DFT results

r2SCAN+rVV10 predicts that the reaction GeH3SiH3(g) + H* → GeH3* + SiH4(g) (exchange with a surface group; the molecule's Ge atom gives one of its own H atoms to the leaving group, and takes the surface's) at a surface Ge atom on Ge(110):H (surface supercell of 1.36 nm²) has a new Ge-Ge bond length in the product of 2.43 Å and a formed Ge-H bond length in the final state (FS) of 1.52 Å.